First-principles data

compound & system & theory & remark & result \\
\hline
non-crystalline InGaZnO$_4$ & Ga atom (bonded to 4 O; 3.25 Å from the defect) at interstitial H (charge -1; as a hydroxyl; nearest metals Ga at 2.6 Å, Zn at 2.6 Å, Zn at 2.7 Å, In at 3.0 Å and Ga at 3.2 Å) & DFT-r2SCAN & such values missed their lab check; a learned potential made the glass; it may ionize in a larger cell; metals trap two of the electrons, and in HSE06 such forms are almost never as stable as charge +1; includes a lasting rearrangement of the glass & quadrupole coupling C_Q of ⁷¹Ga -26.4 MHz; field-gradient asymmetry η 0.50 \\
non-crystalline Ga$_2$O$_3$ & Ga atom (bonded to 4 O at 1.86 to 1.90 Å) (the higher in coupling of 2 such), defect-free, melt-quenched sample 3 & HSE06 on r2SCAN geometries & such values missed their lab check; a learned potential made the glass & quadrupole coupling C_Q of ⁷¹Ga 19.4 MHz \\